Simulation summary

compound & space group & system & method & density of states within about 0.2 eV of the Fermi level [states/eV per atom] & energy relative to the unstrained cell [meV/atom] & uniaxial stress, positive in tension [GPa] \\
\hline
hexagonal zirconium monoxide & P-62m & -0.8% uniaxial strain along [1-100] & GGA-PBEsol & 0.047 & 0.734 & -2.392 \\